Calculated properties

nitrided SiO2 on the polar faces of 4H-SiC, Si atom (bonded to 1 H at 1.48 Å and 3 C at 1.87 to 1.88 Å; bonded to the added H; 0.8 Å into the 4H-SiC from the interface at the Si face (0001) of 4H-SiC) at interstitial H (charge -1; 0.7 Å into the amorphous SiO2 from the interface at the Si face (0001) of 4H-SiC) in a stack | PBEsol ΔSCF on HSE06 geometries (remark: atoms' shifts narrowly missed their lab check; one small model of the interface; the frozen core made Si's shifts 12% too large in test molecules) | ΔBE(Si 2p) vs. the interior average of defect-free 4H-SiC -0.58 eV | initial-state Si 2p CLS vs. the mean line of the defect-free 4H-SiC interior -0.81 eV | screening contribution to the Si 2p binding-energy shift, referenced to the average peak position inside the 4H-SiC without the defect 0.23 eV
amorphous ternary oxide containing indium and gallium in a mole ratio of 1 to 5, Ga atom (bonded to 5 O at 1.85 to 1.99 Å), non-defective cell, melt-quench realization 6 | r2SCAN with semicore states (remark: such values missed their lab check; a learned potential made the glass) | ⁷¹Ga quadrupolar coupling constant C_Q 10.4 MHz
amorphous ternary oxide containing gallium and zinc in a mole ratio of 1 to 5, Zn atom (neighbours O at 1.94, 1.96 and 2.02 Å; nearest metal Zn at 2.54 Å; 2.83 Å from the defect) at an O vacancy holding one H (charge 0; as H on metal; the missing O was bonded to 2 Ga and 1 Zn; nearest metals Ga at 1.9 Å, Ga at 2.1 Å, Zn at 2.5 Å, Zn at 2.8 Å and Zn at 2.8 Å) | LAK on r2SCAN geometries (remark: not checked against measurements; a learned potential made the glass; it may ionize in a larger cell; the isotropic part lacks core polarization; this form is never the stable one in HSE06) | Fermi contact term a_iso for ⁶⁷Zn 193 MHz | smallest-magnitude principal value of the ⁶⁷Zn hyperfine tensor 178 MHz | ⁶⁷Zn hyperfine coupling Ayy (intermediate-magnitude principal value) 184 MHz | ⁶⁷Zn hyperfine tensor eigenvalue of greatest magnitude 216 MHz
MgO, magnesium-site silver (Ag_Mg), charge +1, spin 1, about Oh symmetry, nucleus: O with 5 Mg at 2.11 to 2.13 Å and 1 Ag at 2.15 Å, 2.15 Å from the atom with the most spin, mean of 6 alike | r2SCAN on HSE06 geometries (remark: in a test radical the isotropic part was over 25% off the all-electron value) | isotropic part of the ¹⁷O hyperfine tensor -30.0 MHz | ¹⁷O dipolar hyperfine coupling T (A∥ = a_iso + 2T) -16.3 MHz
Ta substituting for Al at the Σ5 (310)[001] symmetric tilt grain boundary in L12 Al3Sc, 0.95 solute atoms per nm² | PBEsol + Landauer transport (remark: the same calculation in r2SCAN missed its lab check on pure metals' clean boundaries; may not be converged) | segregation-induced change in GB specific resistance 0.12 fΩ m² | specific resistance (resistance × area) 1.88 fΩ m² | average electron reflection coefficient 52.2 % | area-normalized Landauer conductance 0.2777 ×10¹⁵ S/m²
RuCp2 adsorbed on fluorinated rutile GeO2(110), with 5.6 terminal F and 5.6 bridging F per nm², molecular adsorbate, areal density 0.93 nm⁻² | r2SCAN+rVV10 (remark: not checked against measurements; the gap nearly closes, so it's sensitive to the cell and method; depends on the slab's thickness) | adsorption energy E_ads (negative = exothermic) -0.93 eV
amorphous ternary oxide containing indium and zinc in a mole ratio of 2 to 1, mean spectrum of 8 random O atoms, quenched structure 1, no defects, broadening of 1 eV, energy axis shifted so the ZnO peak matches experiment | LAK with a full core hole on r2SCAN geometries (remark: not checked against measurements; a learned potential made the glass) | σ_peak of the O K-edge absorption (single peak) 0.83 Mb
In_i point defect near the interface of a-Al2O3 on a-InGaZn4O7, 4.7 Å into the amorphous InGaZn4O7 from interface 2, bonded to 5 O at charge +3, Fermi level at the VBM of amorphous InGaZn4O7, against tetragonal In | HISS (remark: one site in one model; includes a wider rearrangement of the stack; the defect moves or rebonds away from this site; a hybrid's energy for a metal is a doubtful reference; not checked against measurements) | formation energy (q = +3) -7.57 eV
ordered Hf0.5Zr0.5O2 (space group Pc), complex of hafnium-site tungsten and hafnium-site silicon (W_Hf–Si_Hf), polar orthorhombic phase, Hf and Zr in alternate (001) planes, charge -1, spin 3/2, about C1 symmetry, nucleus: Zr with 7 O at 2.06 to 2.30 Å, 3.34 Å from the atom with the most spin | DD-PBE0 on HSE06 geometries (remark: hardly checked against measurements for such a metal; the isotropic part is numerically unsure by about 3 MHz; the isotropic part lacks core polarization) | ⁹¹Zr isotropic hyperfine coupling constant -6.30 MHz
gaseous BMeI, name: iodo(methyl)boron | binary-encounter-Bethe (BEB) theory on G0W0 levels//ωB97X-D3(BJ) (remark: this method missed its lab check) | σ_max (total electron-impact ionization) 10.8 Å²
dissociation of adsorbed HCOOH into adsorbed COOH and H on CO-precovered Ru(10-15) (8.9 CO per nm²), slab cell with a surface area of 1.35 nm² | optB88-vdW//rev-vdW-DF2 (remark: the same calculation in rev-vdW-DF2 missed its lab check on clean surfaces' barriers; the barrier may be too high, as the path starts above the reactants' lowest state; the layer rearranges into a higher form than its reference, and a lower one may exist; the search may have missed a lower arrangement of the layer; any barrier to entering the layer is left out) | transition-state energy referenced to the vapour-phase reactant -0.26 eV
thermal atomic layer deposition of Ti5Si3 from TiF4 followed by SiH4 on the mixed Si/Ti-terminated Ti5Si3(0001) surface, doses: 10 Pa for 2 s then 100 Pa for 10 s, with 5 s purges | a mean-field microkinetic model on rev-vdW-DF2 (worse than guessing on published processes) (remark: this model missed its lab check; some by-products' volatility is assumed; whether it grows is reversed if a metal atom can join or leave the film with one halogen; no growth of Ti5Si3, with solid TiH2 favoured; that may be false, as this functional puts deposition too far uphill) | net Si deposition per ALD cycle at 100 °C 0.00 atoms/nm² | net Ti deposition per ALD cycle at 100 °C 0.00 atoms/nm²
Si0.5Ge0.5(100)-p(2×2) (clean, buckled dimers), one impact of a neutral 50 eV Ar atom, at normal incidence, lateral offsets 0.80 Å from Ge at the top and 1.81 Å from Ge 1.5 Å down from the top, surface at 0 K | RPBE on r2SCAN geometries (remark: not checked against measurements; not converged with the k-mesh; one trajectory, not a mean) | ΔE from the pre-impact slab and free projectile to the relaxed slab and everything that left it, at rest 10.90 eV
dissociation of adsorbed HCOOH into adsorbed HCOO and H on CH2CHCH2-precovered Rh(111) (3.0 CH2CHCH2 per nm²), slab cell with a surface area of 1.01 nm² | optB88-vdW//rev-vdW-DF2 (remark: the same calculation in rev-vdW-DF2 missed its lab check on clean surfaces' barriers; any barrier to entering the layer is left out) | transition-state energy referenced to the vapour-phase reactant -0.47 eV
TiN (space group Fm-3m), Sb migration by the vacancy mechanism, on Ti's site, paired with a vacancy of Ti | PBEsol on r2SCAN geometries (remark: the same calculation in r2SCAN missed its lab check) | activation energy for diffusion with a frozen-in vacancy concentration 3.47 eV
a-InGaZnO (In:Ga:Zn = 3:1:1), Ga atom (neighbours O at 1.89, 1.95, 2.04, 2.05, 2.08 and 2.22 Å; nearest metal Ga at 2.89 Å; 6.03 Å from the defect) at an O vacancy holding one H (charge 0; as H on metal; the missing O was bonded to 2 In and 2 Zn; nearest metals Zn at 1.9 Å, In at 2.3 Å, In at 2.3 Å, Zn at 2.5 Å and Zn at 3.1 Å) | LAK on r2SCAN geometries (remark: not checked against measurements; a learned potential made the glass; it may ionize in a larger cell; the isotropic part lacks core polarization; this form is never the stable one in HSE06) | a_iso for ⁶⁹Ga 141 MHz | ⁶⁹Ga principal HFCC (smallest in magnitude) 137 MHz | gallium-69 principal hyperfine parameter A of intermediate magnitude 138 MHz | largest-magnitude principal value of the ⁶⁹Ga hyperfine tensor 148 MHz